[r2SCAN+rVV10] hydroxylated α-Al2O3(0001) surface bearing 15.3 bridging OH per nm², reaction O-AlMe(OiPr)* + N2O → O-Al(OMe)(OiPr)* + N2 (oxidant's insertion; following O-H* + AlMe2(OiPr) → O-AlMe(OiPr)* + CH4; the grafted Al is bonded to one O and one OH of the surface), 1.37 nm² cell: TS bond length of the new Al-O bond = 1.89 Å, TS bond length of the new C-O bond = 2.25 Å, saddle-point distance R(Al···C) of the bond broken in the reaction = 2.17 Å, saddle-point distance R(O···N) of the bond broken in the reaction = 1.46 Å, saddle-point imaginary-mode frequency (lower bound) = 688 cm-1